First-principles data

## amorphous In-Ga-Zn oxide (In:Ga:Zn = 1:3:6), O atom (bonded to 1 Ga and 2 Zn; 2.64 Å from the defect) at interstitial H (charge +1; as a hydroxyl; nearest metals Zn at 2.4 Å, Zn at 2.5 Å, Zn at 2.7 Å, Ga at 2.9 Å and In at 2.9 Å)
r²SCAN results
remark: not checked against measurements; a learned potential made the glass; without the cell's charged background, about 0.2 eV higher per unit of positive charge; with the core hole its sign may differ
O 1s BE shift (initial state only) vs. mean O BE of the defect-free film: -0.39 eV
O 1s binding energy shift in the initial-state approximation, relative to the same atom without the defect: 0.03 eV

## non-crystalline Ga-Zn oxide of metal composition Ga:Zn = 5:1, O atom (bonded to 3 Ga and 1 Zn; 2.99 Å from the defect) at interstitial H (charge -1; as a hydroxyl; nearest metals Ga at 2.4 Å, Ga at 2.4 Å, Zn at 2.9 Å, Ga at 2.9 Å and Ga at 3.3 Å)
r²SCAN results
remark: not checked against measurements; a learned potential made the glass; metals trap two of the electrons, and in HSE06 such forms are almost never as stable as charge +1; without the cell's charged background, about 0.2 eV higher per unit of positive charge; with the core hole its sign may differ
O 1s BE shift (initial state only) vs. mean O BE of the defect-free film: 0.24 eV
O 1s binding energy shift in the initial-state approximation, relative to the same atom without the defect: 0.15 eV

## InGaZnO4 in the amorphous state, O atom (neighbours Ga at 1.86 Å (which has 5 O), In at 2.09 Å (5 O), In at 2.12 Å (5 O); 3.39 Å from the defect) at an O vacancy holding one H (charge -1; as H on metal; the missing O was bonded to 3 In and 1 Zn; nearest metals Zn at 1.6 Å, In at 2.0 Å, In at 2.3 Å, In at 2.5 Å and Ga at 3.6 Å)
r²SCAN results
remark: not checked against measurements; a learned potential made the glass; metals trap two of the electrons, and in HSE06 such forms are almost never as stable as charge +1; without the cell's charged background, about 0.2 eV higher per unit of positive charge; with the core hole its sign may differ
O 1s BE shift (initial state only) vs. mean O BE of the defect-free film: -0.31 eV
O 1s binding energy shift in the initial-state approximation, relative to the same atom without the defect: -0.56 eV

## non-crystalline Ga-Zn oxide of metal composition Ga:Zn = 2:1, O atom (bonded to 1 Ga and 2 Zn; 3.43 Å from the defect) at an O vacancy (charge +2; the missing O was bonded to 3 Ga; nearest metals Ga at 2.0 Å, Ga at 2.2 Å, Ga at 2.4 Å, Zn at 3.1 Å and Ga at 3.1 Å)
r²SCAN results
remark: not checked against measurements; a learned potential made the glass; without the cell's charged background, about 0.2 eV higher per unit of positive charge; with the core hole its sign may differ
O 1s BE shift (initial state only) vs. mean O BE of the defect-free film: -0.39 eV
O 1s binding energy shift in the initial-state approximation, relative to the same atom without the defect: 0.23 eV

## amorphous In-Ga oxide (In:Ga = 1:1), O atom (bonded to 1 In and 2 Ga; 2.84 Å from the defect) at an O vacancy holding one H (charge -1; as H on metal; the missing O was bonded to 3 In; nearest metals In at 1.7 Å, In at 1.9 Å, In at 2.4 Å, Ga at 3.4 Å and In at 3.4 Å)
r²SCAN results
remark: not checked against measurements; a learned potential made the glass; metals trap two of the electrons, and in HSE06 such forms are almost never as stable as charge +1; without the cell's charged background, about 0.2 eV higher per unit of positive charge; with the core hole its sign may differ
O 1s BE shift (initial state only) vs. mean O BE of the defect-free film: 0.01 eV
O 1s binding energy shift in the initial-state approximation, relative to the same atom without the defect: 0.03 eV

## amorphous Ga2O3, O atom (bonded to 3 Ga; 3.99 Å from the defect) at an O vacancy (charge 0; the missing O was bonded to 3 Ga; nearest metals Ga at 1.6 Å, Ga at 1.6 Å, Ga at 1.9 Å, Ga at 3.4 Å and Ga at 3.5 Å)
r²SCAN results
remark: not checked against measurements; a learned potential made the glass; with the core hole its sign may differ
O 1s BE shift (initial state only) vs. mean O BE of the defect-free film: -0.21 eV
O 1s binding energy shift in the initial-state approximation, relative to the same atom without the defect: -0.23 eV

## non-crystalline In-Zn oxide of metal composition In:Zn = 1:1, O atom (bonded to 2 In and 2 Zn; 2.90 Å from the defect) at an O vacancy holding two H (charge +2; as one H on metal and a hydroxyl; the missing O was bonded to 3 In and 1 Zn; nearest metals Zn at 1.9 Å, In at 2.2 Å, In at 2.2 Å, In at 2.7 Å and Zn at 3.3 Å)
r²SCAN results
remark: not checked against measurements; a learned potential made the glass; the structure isn't a minimum in HSE06; without the cell's charged background, about 0.2 eV higher per unit of positive charge; with the core hole its sign may differ
O 1s BE shift (initial state only) vs. mean O BE of the defect-free film: 0.29 eV
O 1s binding energy shift in the initial-state approximation, relative to the same atom without the defect: 0.28 eV

## amorphous In-Ga-Zn-O (In:Ga:Zn = 4:2:3), O atom (bonded to 1 In, 1 Ga and 2 Zn; 3.60 Å from the defect) at interstitial H (charge -1; as a hydroxyl; nearest metals In at 2.4 Å, In at 2.5 Å, Ga at 2.9 Å, Ga at 2.9 Å and In at 3.1 Å)
r²SCAN results
remark: not checked against measurements; a learned potential made the glass; it may ionize in a larger cell; metals trap two of the electrons, and in HSE06 such forms are almost never as stable as charge +1; includes a lasting rearrangement of the glass; without the cell's charged background, about 0.2 eV higher per unit of positive charge; with the core hole its sign may differ
O 1s BE shift (initial state only) vs. mean O BE of the defect-free film: 0.07 eV
O 1s binding energy shift in the initial-state approximation, relative to the same atom without the defect: 0.21 eV

## amorphous In-Ga-Zn-O (In:Ga:Zn = 3:1:1), O atom (bonded to 2 Ga and 1 Zn; to 1 In, 2 Ga and 1 Zn without the defect; 3.78 Å from the defect) at interstitial H (charge +1; as a hydroxyl; nearest metals In at 2.6 Å, In at 2.7 Å, In at 2.8 Å, Ga at 2.8 Å and In at 3.0 Å)
r²SCAN results
remark: not checked against measurements; a learned potential made the glass; without the cell's charged background, about 0.2 eV higher per unit of positive charge; with the core hole its sign may differ
O 1s BE shift (initial state only) vs. mean O BE of the defect-free film: 0.84 eV
O 1s binding energy shift in the initial-state approximation, relative to the same atom without the defect: -0.10 eV

## amorphous In-Ga-Zn-O (In:Ga:Zn = 3:1:2), O atom (bonded to 3 In and 1 Zn; 3.32 Å from the defect) at an O vacancy holding one H (charge +1; as H on metal; the missing O was bonded to 3 In and 1 Zn; nearest metals Zn at 1.7 Å, In at 2.2 Å, In at 2.5 Å, In at 2.6 Å and In at 3.4 Å)
r²SCAN results
remark: not checked against measurements; a learned potential made the glass; includes a lasting rearrangement of the glass; without the cell's charged background, about 0.2 eV higher per unit of positive charge; with the core hole its sign may differ
O 1s BE shift (initial state only) vs. mean O BE of the defect-free film: 0.20 eV
O 1s binding energy shift in the initial-state approximation, relative to the same atom without the defect: 0.17 eV

## amorphous In-Ga-Zn-O (In:Ga:Zn = 2:2:1), O atom (bonded to 3 Zn; 3.11 Å from the defect) at interstitial H (charge -1; as H on metal; nearest metals Zn at 1.7 Å, Ga at 1.7 Å, Ga at 3.1 Å, Ga at 3.4 Å and Zn at 3.5 Å)
r²SCAN results
remark: not checked against measurements; a learned potential made the glass; usually not the lowest form at this charge; without the cell's charged background, about 0.2 eV higher per unit of positive charge; with the core hole its sign may differ
O 1s BE shift (initial state only) vs. mean O BE of the defect-free film: -0.74 eV
O 1s binding energy shift in the initial-state approximation, relative to the same atom without the defect: -0.04 eV

## non-crystalline In-Ga oxide of metal composition In:Ga = 1:2, O atom (bonded to 2 In and 2 Ga; 2.32 Å from the defect) at an O vacancy (charge 0; the missing O was bonded to 2 In and 1 Ga; nearest metals Ga at 1.6 Å, In at 1.9 Å, In at 2.4 Å, Ga at 3.0 Å and Ga at 3.4 Å)
r²SCAN results
remark: not checked against measurements; a learned potential made the glass; with the core hole its sign may differ
O 1s BE shift (initial state only) vs. mean O BE of the defect-free film: 0.04 eV
O 1s binding energy shift in the initial-state approximation, relative to the same atom without the defect: 0.18 eV

## amorphous In-Ga-Zn-O (In:Ga:Zn = 4:1:1), O atom (bonded to 2 In, 1 Ga and 1 Zn; 2.59 Å from the defect) at interstitial H (charge +1; as a hydroxyl; nearest metals Zn at 2.2 Å, Zn at 2.3 Å, In at 2.7 Å, In at 2.7 Å and In at 2.8 Å)
r²SCAN results
remark: not checked against measurements; a learned potential made the glass; includes a lasting rearrangement of the glass; without the cell's charged background, about 0.2 eV higher per unit of positive charge; with the core hole its sign may differ
O 1s BE shift (initial state only) vs. mean O BE of the defect-free film: 0.53 eV
O 1s binding energy shift in the initial-state approximation, relative to the same atom without the defect: 0.16 eV

## amorphous In-Ga-Zn-O (In:Ga:Zn = 2:1:2), O atom (bonded to 2 In, 1 Ga and 1 Zn; 2.52 Å from the defect) at an O vacancy holding one H (charge +1; as H on metal; the missing O was bonded to 1 In, 1 Ga and 2 Zn; nearest metals Zn at 2.0 Å, Zn at 2.0 Å, Ga at 2.2 Å, In at 2.9 Å and Zn at 3.1 Å)
r²SCAN results
remark: not checked against measurements; a learned potential made the glass; includes a lasting rearrangement of the glass; without the cell's charged background, about 0.2 eV higher per unit of positive charge; with the core hole its sign may differ
O 1s BE shift (initial state only) vs. mean O BE of the defect-free film: 0.13 eV
O 1s binding energy shift in the initial-state approximation, relative to the same atom without the defect: 0.17 eV

## amorphous In-Ga-Zn-O (In:Ga:Zn = 1:1:2), O atom (bonded to 1 Ga and 3 Zn; 3.26 Å from the defect) at interstitial H (charge +1; as a hydroxyl; nearest metals Zn at 2.3 Å, Zn at 2.5 Å, Ga at 2.5 Å, In at 2.9 Å and Ga at 3.0 Å)
r²SCAN results
remark: not checked against measurements; a learned potential made the glass; without the cell's charged background, about 0.2 eV higher per unit of positive charge; with the core hole its sign may differ
O 1s BE shift (initial state only) vs. mean O BE of the defect-free film: -0.06 eV
O 1s binding energy shift in the initial-state approximation, relative to the same atom without the defect: 0.02 eV

## amorphous In-Ga-Zn oxide (In:Ga:Zn = 2:1:3), O atom (bonded to 2 In, 1 Ga and 1 Zn; 3.30 Å from the defect) at an O vacancy (charge 0; the missing O was bonded to 2 In, 1 Ga and 1 Zn; nearest metals In at 1.9 Å, In at 2.2 Å, Ga at 2.4 Å, Zn at 3.0 Å and Zn at 3.4 Å)
r²SCAN results
remark: not checked against measurements; a learned potential made the glass; includes a lasting rearrangement of the glass; with the core hole its sign may differ
O 1s BE shift (initial state only) vs. mean O BE of the defect-free film: -0.09 eV
O 1s binding energy shift in the initial-state approximation, relative to the same atom without the defect: -0.06 eV

## non-crystalline Ga-Zn oxide of metal composition Ga:Zn = 1:1, O atom (bonded to 4 Zn; 3.01 Å from the defect) at an O vacancy (charge 0; the missing O was bonded to 2 Ga and 1 Zn; nearest metals Zn at 1.6 Å, Ga at 1.6 Å, Ga at 2.7 Å, Zn at 3.7 Å and Ga at 3.7 Å)
r²SCAN results
remark: not checked against measurements; a learned potential made the glass; with the core hole its sign may differ
O 1s BE shift (initial state only) vs. mean O BE of the defect-free film: -0.12 eV
O 1s binding energy shift in the initial-state approximation, relative to the same atom without the defect: 0.07 eV

## non-crystalline In-Ga oxide of metal composition In:Ga = 2:1, O atom (bonded to 1 In and 2 Ga; 3.62 Å from the defect) at interstitial H (charge -1; as a hydroxyl; nearest metals Ga at 2.4 Å, In at 2.4 Å, Ga at 2.4 Å, In at 2.7 Å and Ga at 2.7 Å)
r²SCAN results
remark: not checked against measurements; a learned potential made the glass; the structure isn't a minimum in HSE06; metals trap two of the electrons, and in HSE06 such forms are almost never as stable as charge +1; without the cell's charged background, about 0.2 eV higher per unit of positive charge; with the core hole its sign may differ
O 1s BE shift (initial state only) vs. mean O BE of the defect-free film: 0.45 eV
O 1s binding energy shift in the initial-state approximation, relative to the same atom without the defect: 0.16 eV

## non-crystalline In-Zn oxide of metal composition In:Zn = 1:5, O atom (bonded to 4 Zn; 2.84 Å from the defect) at an O vacancy holding two H (charge +2; as one H on metal and a hydroxyl; the missing O was bonded to 1 In and 3 Zn; nearest metals Zn at 1.9 Å, Zn at 2.2 Å, In at 2.3 Å, Zn at 2.8 Å and Zn at 3.1 Å)
r²SCAN results
remark: not checked against measurements; a learned potential made the glass; without the cell's charged background, about 0.2 eV higher per unit of positive charge; with the core hole its sign may differ
O 1s BE shift (initial state only) vs. mean O BE of the defect-free film: 0.57 eV
O 1s binding energy shift in the initial-state approximation, relative to the same atom without the defect: 0.20 eV

## amorphous In-Ga-Zn-O (In:Ga:Zn = 2:3:1), O atom (bonded to 2 In and 1 Ga; 3.48 Å from the defect) at an O vacancy holding one H (charge -1; as H on metal; the missing O was bonded to 1 In and 2 Ga; nearest metals Ga at 1.6 Å, Ga at 2.2 Å, In at 2.5 Å, Ga at 2.7 Å and Ga at 3.5 Å)
r²SCAN results
remark: not checked against measurements; a learned potential made the glass; it may ionize in a larger cell; metals trap two of the electrons, and in HSE06 such forms are almost never as stable as charge +1; without the cell's charged background, about 0.2 eV higher per unit of positive charge; with the core hole its sign may differ
O 1s BE shift (initial state only) vs. mean O BE of the defect-free film: 0.02 eV
O 1s binding energy shift in the initial-state approximation, relative to the same atom without the defect: -0.22 eV

## amorphous In-Ga-Zn-O (In:Ga:Zn = 5:1:6), O atom (bonded to 2 In and 1 Ga; to 1 In, 1 Ga and 1 Zn without the defect; 3.82 Å from the defect) at an O vacancy holding two H (charge 0; as two H on metals; the missing O was bonded to 2 In and 1 Ga; nearest metals Ga at 1.8 Å, In at 2.1 Å, Zn at 3.0 Å, In at 3.2 Å and Zn at 3.4 Å)
r²SCAN results
remark: not checked against measurements; a learned potential made the glass; includes a lasting rearrangement of the glass; with the core hole its sign may differ
O 1s BE shift (initial state only) vs. mean O BE of the defect-free film: -0.09 eV
O 1s binding energy shift in the initial-state approximation, relative to the same atom without the defect: 0.06 eV

## amorphous In-Ga-Zn oxide (In:Ga:Zn = 2:1:1), O atom (bonded to 1 Ga and 3 Zn; 3.74 Å from the defect) at an O vacancy holding one H (charge -1; as H on metal; the missing O was bonded to 1 In, 1 Ga and 1 Zn; nearest metals Zn at 1.9 Å, In at 2.2 Å, Ga at 2.4 Å, Ga at 3.0 Å and Ga at 3.4 Å)
r²SCAN results
remark: not checked against measurements; a learned potential made the glass; metals trap two of the electrons, and in HSE06 such forms are almost never as stable as charge +1; includes a lasting rearrangement of the glass; without the cell's charged background, about 0.2 eV higher per unit of positive charge; with the core hole its sign may differ
O 1s BE shift (initial state only) vs. mean O BE of the defect-free film: 0.10 eV
O 1s binding energy shift in the initial-state approximation, relative to the same atom without the defect: -0.39 eV

## amorphous In-Ga-Zn oxide (In:Ga:Zn = 1:4:1), O atom (bonded to 2 Ga and 2 Zn; 2.60 Å from the defect) at an O vacancy (charge 0; the missing O was bonded to 3 Ga; nearest metals Ga at 1.5 Å, Ga at 1.7 Å, Ga at 2.3 Å, Ga at 3.1 Å and Zn at 3.1 Å)
r²SCAN results
remark: not checked against measurements; a learned potential made the glass; with the core hole its sign may differ
O 1s BE shift (initial state only) vs. mean O BE of the defect-free film: 0.34 eV
O 1s binding energy shift in the initial-state approximation, relative to the same atom without the defect: 0.05 eV

## amorphous Ga-Zn oxide (Ga:Zn = 1:5), O atom (bonded to 4 Zn; 3.74 Å from the defect) at an O vacancy holding two H (charge +2; as one H on metal and a hydroxyl; the missing O was bonded to 4 Zn; nearest metals Zn at 2.1 Å, Zn at 2.2 Å, Zn at 2.3 Å, Zn at 2.8 Å and Zn at 3.7 Å)
r²SCAN results
remark: not checked against measurements; a learned potential made the glass; without the cell's charged background, about 0.2 eV higher per unit of positive charge; with the core hole its sign may differ
O 1s BE shift (initial state only) vs. mean O BE of the defect-free film: 0.42 eV
O 1s binding energy shift in the initial-state approximation, relative to the same atom without the defect: -0.05 eV

## amorphous In-Ga-Zn-O (In:Ga:Zn = 1:3:2), O atom (bonded to 3 Ga; 2.79 Å from the defect) at an O vacancy holding one H (charge +1; as H on metal; the missing O was bonded to 1 In and 2 Ga; nearest metals Ga at 1.8 Å, In at 2.1 Å, Ga at 2.8 Å, Ga at 3.2 Å and Ga at 3.2 Å)
r²SCAN results
remark: not checked against measurements; a learned potential made the glass; without the cell's charged background, about 0.2 eV higher per unit of positive charge; with the core hole its sign may differ
O 1s BE shift (initial state only) vs. mean O BE of the defect-free film: -0.15 eV
O 1s binding energy shift in the initial-state approximation, relative to the same atom without the defect: -0.10 eV

## amorphous In-Ga oxide (In:Ga = 3:1), O atom (bonded to 3 In and 1 Ga; 3.70 Å from the defect) at an O vacancy holding two H (charge 0; as two H on metals; the missing O was bonded to 1 In and 2 Ga; nearest metals Ga at 1.8 Å, In at 2.2 Å, Ga at 2.5 Å, Ga at 2.9 Å and Ga at 3.5 Å)
r²SCAN results
remark: not checked against measurements; a learned potential made the glass; with the core hole its sign may differ
O 1s BE shift (initial state only) vs. mean O BE of the defect-free film: -0.20 eV
O 1s binding energy shift in the initial-state approximation, relative to the same atom without the defect: -0.01 eV

## non-crystalline In-Zn oxide of metal composition In:Zn = 1:3, O atom (bonded to 1 In and 3 Zn; 3.51 Å from the defect) at interstitial H (charge +1; as a hydroxyl; nearest metals Zn at 2.5 Å, Zn at 2.5 Å, Zn at 2.5 Å, Zn at 2.6 Å and Zn at 2.7 Å)
r²SCAN results
remark: not checked against measurements; a learned potential made the glass; without the cell's charged background, about 0.2 eV higher per unit of positive charge; with the core hole its sign may differ
O 1s BE shift (initial state only) vs. mean O BE of the defect-free film: 0.35 eV
O 1s binding energy shift in the initial-state approximation, relative to the same atom without the defect: 0.08 eV

## amorphous In-Ga-Zn-O (In:Ga:Zn = 10:1:1), O atom (bonded to 2 In and 1 Ga; 3.00 Å from the defect) at an O vacancy (charge +2; the missing O was bonded to 3 In; nearest metals In at 2.3 Å, In at 2.5 Å, In at 3.0 Å, In at 3.2 Å and In at 3.5 Å)
r²SCAN results
remark: not checked against measurements; a learned potential made the glass; without the cell's charged background, about 0.2 eV higher per unit of positive charge; with the core hole its sign may differ
O 1s BE shift (initial state only) vs. mean O BE of the defect-free film: 0.13 eV
O 1s binding energy shift in the initial-state approximation, relative to the same atom without the defect: 0.23 eV

## amorphous In-Zn oxide (In:Zn = 2:1), O atom (bonded to 3 In; 3.34 Å from the defect) at interstitial H (charge -1; as a hydroxyl; nearest metals In at 2.6 Å, Zn at 2.7 Å, In at 2.7 Å, In at 2.7 Å and Zn at 2.8 Å)
r²SCAN results
remark: not checked against measurements; a learned potential made the glass; it may ionize in a larger cell; metals trap two of the electrons, and in HSE06 such forms are almost never as stable as charge +1; without the cell's charged background, about 0.2 eV higher per unit of positive charge; with the core hole its sign may differ
O 1s BE shift (initial state only) vs. mean O BE of the defect-free film: -0.35 eV
O 1s binding energy shift in the initial-state approximation, relative to the same atom without the defect: -0.16 eV

## amorphous In-Ga-Zn oxide (In:Ga:Zn = 1:2:1), O atom (bonded to 1 Ga and 3 Zn; 3.46 Å from the defect) at an O vacancy (charge 0; the missing O was bonded to 1 In, 2 Ga and 1 Zn; nearest metals In at 1.4 Å, Ga at 1.8 Å, Zn at 2.5 Å, Ga at 2.5 Å and Ga at 3.5 Å)
r²SCAN results
remark: not checked against measurements; a learned potential made the glass; with the core hole its sign may differ
O 1s BE shift (initial state only) vs. mean O BE of the defect-free film: 0.07 eV
O 1s binding energy shift in the initial-state approximation, relative to the same atom without the defect: 0.34 eV

## non-crystalline In-Zn oxide of metal composition In:Zn = 5:1, O atom (bonded to 4 In; to 3 In without the defect; 2.33 Å from the defect) at an O vacancy holding one H (charge -1; as H on metal; the missing O was bonded to 3 In; nearest metals In at 1.9 Å, In at 2.0 Å, In at 2.4 Å, In at 2.7 Å and Zn at 4.0 Å)
r²SCAN results
remark: not checked against measurements; a learned potential made the glass; the structure isn't a minimum in HSE06; it may ionize in a larger cell; metals trap two of the electrons, and in HSE06 such forms are almost never as stable as charge +1; without the cell's charged background, about 0.2 eV higher per unit of positive charge; with the core hole its sign may differ
O 1s BE shift (initial state only) vs. mean O BE of the defect-free film: -0.18 eV
O 1s binding energy shift in the initial-state approximation, relative to the same atom without the defect: 0.09 eV